DFT results

At the DFT-r2SCAN level, the (110) surface of V2MoMn in F-43m (10.4 Å film) shows a mean distance to the nearest neighbour of 2.490 Å, a distance between the film's outermost nuclei of 8.427 Å and a shortest distance between two atoms of 2.389 Å.

At the DFT-PBEsol level, the (10-10) surface of NbCrSi in P-62m (22.8 Å film) shows a mean distance to the nearest neighbour of 2.454 Å, a distance between the film's outermost nuclei of 21.32 Å and a shortest distance between two atoms of 2.317 Å.

At the r2SCAN+D3(BJ) level, a sheet of Sb2S3 in P-1 (1 layer) shows a mean distance to the nearest neighbour of 2.451 Å, a height between the outermost atoms of 2.657 Å, a lattice constant a of 6.261 Å and a lattice constant b of 8.893 Å.

At the DFT-r2SCAN level, the triclinic BaI₄ (100) surface in No. 2 (d_slab = 11.5 Å) shows a mean distance to the nearest neighbour of 3.118 Å, a distance between the film's outermost nuclei of 10.63 Å and a shortest distance between two atoms of 2.921 Å.

According to DFT-r2SCAN, the hexagonal ordered Hf₀.₅Ti₀.₅N (112̄0) surface in No. 194 (d_slab = 6.1 Å) has a mean distance to the nearest neighbour of 2.043 Å, a distance between the film's outermost nuclei of 4.600 Å and a shortest distance between two atoms of 1.934 Å.

According to DFT-PBEsol, a (110) film of SrCaPtAu (about 8 Å thick, with Pd for the outermost Au) has a mean distance to the nearest neighbour of 2.999 Å, a height between the outermost atoms of 5.488 Å and a distance from a replaced site to the nearest atom of the rest of the film of 2.895 Å.

According to DFT-r2SCAN, the orthorhombic Cu₂Sr₃O₅ (010) surface in No. 71 (d_slab = 7.8 Å) has a mean distance to the nearest neighbour of 2.081 Å, a distance between the film's outermost nuclei of 6.348 Å and a shortest distance between two atoms of 1.867 Å.

At the DFT-r2SCAN level, the rhombohedral IrRu₄ (101̄1) surface in No. 166 (d_slab = 4.6 Å) shows a mean distance to the nearest neighbour of 2.338 Å, a distance between the film's outermost nuclei of 2.984 Å and a shortest distance between two atoms of 2.271 Å.

At the DFT-PBEsol level, a (100) film of SnMgP (thickness t ≈ 9 Å (ordered-cell indices), Ca substitution at the outermost Mg sites) shows a mean distance to the nearest neighbour of 2.537 Å, a height between the outermost atoms of 7.336 Å and a distance from a replaced site to the nearest atom of the rest of the film of 2.695 Å.

According to DFT-r2SCAN, the tetragonal Hf₂Si (100) surface in No. 140 (d_slab = 6.5 Å) has a mean distance to the nearest neighbour of 2.680 Å, a distance between the film's outermost nuclei of 5.019 Å and a shortest distance between two atoms of 2.584 Å.

According to DFT-r2SCAN, the tetragonal WGe₂ (101) surface in No. 139 (d_slab = 9.2 Å) has a mean distance to the nearest neighbour of 2.637 Å, a distance between the film's outermost nuclei of 8.166 Å and a shortest distance between two atoms of 2.612 Å.

According to DFT-r2SCAN, the tetragonal PtRh (100) surface in No. 129 (d_slab = 10.9 Å) has a mean distance to the nearest neighbour of 2.623 Å, a distance between the film's outermost nuclei of 9.300 Å and a shortest distance between two atoms of 2.574 Å.

According to DFT-HSE06, the tetragonal Rb₂Cs₂OAt₂ (100) surface in No. 139 (d_slab = 5.7 Å) has a mean distance to the nearest neighbour of 2.997 Å, a distance between the film's outermost nuclei of 3.879 Å and a shortest distance between two atoms of 2.644 Å.

At the DFT-HSE06 level, the (11-20) surface of LuSF in R-3m (7.8 Å film) shows a mean distance to the nearest neighbour of 2.363 Å, a distance between the film's outermost nuclei of 6.179 Å and a shortest distance between two atoms of 2.137 Å.

At the DFT-r2SCAN level, the orthorhombic Bi₂SnAu (100) surface in No. 59 (d_slab = 5.9 Å) shows a mean distance to the nearest neighbour of 2.849 Å, a distance between the film's outermost nuclei of 4.997 Å and a shortest distance between two atoms of 2.736 Å.

According to DFT-PBEsol, the orthorhombic AuBa (100) surface in No. 62 (d_slab = 4.1 Å) has a mean distance to the nearest neighbour of 3.090 Å, a distance between the film's outermost nuclei of 2.783 Å and a shortest distance between two atoms of 3.036 Å.

According to DFT-PBEsol, a (11-20) film of PbSnTe2 (about 9 Å thick ({110} on the underlying cubic axes), with Se for the outermost Te) has a mean distance to the nearest neighbour of 2.886 Å, a height between the outermost atoms of 6.397 Å and a distance from a replaced site to the nearest atom of the rest of the film of 2.718 Å.

At the DFT-r2SCAN level, the orthorhombic Ni₂LaSbN (100) surface in No. 63 (d_slab = 3.8 Å) shows a mean distance to the nearest neighbour of 2.048 Å, a distance between the film's outermost nuclei of 2.435 Å and a shortest distance between two atoms of 1.823 Å.

According to DFT-r2SCAN, the rhombohedral ordered Ga₀.₈Al₀.₂P (112̄0) surface in No. 160 (d_slab = 7.7 Å) has a mean distance to the nearest neighbour of 2.330 Å, a distance between the film's outermost nuclei of 6.200 Å and a shortest distance between two atoms of 2.315 Å.

According to DFT-PBEsol, the tetragonal AlFeO₄ (100) surface in No. 109 (d_slab = 9.3 Å) (remark: not the ground state) has a mean distance to the nearest neighbour of 1.796 Å, a distance between the film's outermost nuclei of 8.634 Å and a shortest distance between two atoms of 1.695 Å.

According to DFT-r2SCAN, the hexagonal Au₃Pt (112̄0) surface in No. 187 (d_slab = 7.0 Å) has a mean distance to the nearest neighbour of 2.712 Å, a distance between the film's outermost nuclei of 5.631 Å and a shortest distance between two atoms of 2.557 Å.

According to DFT-PBEsol, a (001) film of Mn3Co2 (about 9 Å thick ({11-21} on the underlying hexagonal axes), with Ir for the outermost Co) (remark: doubtful) has a mean distance to the nearest neighbour of 2.321 Å, a height between the outermost atoms of 8.054 Å and a distance from a replaced site to the nearest atom of the rest of the film of 2.283 Å.

At the DFT-PBEsol level, a (101) film of Sn₄AuIr (roughly 11 Å in thickness, a {111} face of the cubic parent, outermost tin substituted with germanium) shows a mean distance to the nearest neighbour of 2.689 Å, a height between the outermost atoms of 9.016 Å and a distance from a replaced site to the nearest atom of the rest of the film of 2.544 Å.

According to DFT-HSE06, the tetragonal In₂BaTe₄ (101) surface in No. 125 (d_slab = 5.4 Å) has a mean distance to the nearest neighbour of 2.877 Å, a distance between the film's outermost nuclei of 3.845 Å and a shortest distance between two atoms of 2.754 Å.

According to DFT-PBEsol, orthorhombic Ir₃Ca₅S₄O₈ in No. 38 has a mean distance to the nearest neighbour of 2.161 Å and a lattice constant a of 3.286 Å.

At the DFT-r2SCAN level, the tetragonal Mo₆Ta (100) surface in No. 139 (d_slab = 7.9 Å) shows a mean distance to the nearest neighbour of 2.629 Å, a distance between the film's outermost nuclei of 6.186 Å and a shortest distance between two atoms of 2.558 Å.

At the DFT-r2SCAN level, the orthorhombic Mo₈W₃Nb (010) surface in No. 65 (d_slab = 14.1 Å) shows a mean distance to the nearest neighbour of 2.641 Å, a distance between the film's outermost nuclei of 12.54 Å and a shortest distance between two atoms of 2.444 Å.

According to DFT-HSE06, the orthorhombic ordered Ga₀.₅Al₀.₅Sb (100) surface in No. 31 (d_slab = 17.3 Å) has a mean distance to the nearest neighbour of 2.647 Å, a distance between the film's outermost nuclei of 15.69 Å and a shortest distance between two atoms of 2.611 Å.

According to DFT-PBEsol, a (100) film of W₈Nb (approx. thickness 10 Å, Mo instead of the outermost W) has a mean distance to the nearest neighbour of 2.638 Å, a height between the outermost atoms of 7.663 Å and a distance from a replaced site to the nearest atom of the rest of the film of 2.544 Å.

At the DFT-r2SCAN level, the orthorhombic Ga₂InAs₂Sb (100) surface in No. 44 (d_slab = 4.2 Å) shows a mean distance to the nearest neighbour of 2.478 Å, a distance between the film's outermost nuclei of 2.999 Å and a shortest distance between two atoms of 2.397 Å.

At the DFT-r2SCAN level, the (11-20) surface of CuGePS in R3m (5.6 Å film) shows a mean distance to the nearest neighbour of 2.230 Å, a distance between the film's outermost nuclei of 4.102 Å and a shortest distance between two atoms of 2.177 Å.

According to DFT-r2SCAN, the monoclinic InHg₂AgS₄ (010) surface in No. 8 (d_slab = 4.1 Å) has a mean distance to the nearest neighbour of 2.400 Å, a distance between the film's outermost nuclei of 3.161 Å and a shortest distance between two atoms of 2.385 Å.